According to r²SCAN molecular dynamics, the recoil ejection of SiF from the surface of Si(100)-(2×1), with one H on each dimer atom, then modified (H replaced by F: 5.1 per nm²) (kick along the outward normal to the group SiF as a whole, which has 3 Si-Si bonds to the surface and whose Si lies 1.52 Å below the highest atom, 1.18 nm² cell at 0 K, one trajectory after a recoil of 8.61 eV) has a force pulling the SiF back (at 8.8 fs) of 3.38 eV/Å, a force pulling the SiF back (at 19.3 fs) of 4.50 eV/Å, a force pulling the SiF back (at 29.8 fs) of 2.57 eV/Å, a force pulling the SiF back (at 44.8 fs) of 1.21 eV/Å, a force pulling the SiF back (at 61.3 fs) of 1.09 eV/Å and a force pulling the SiF back (at 79.3 fs) of 1.03 eV/Å.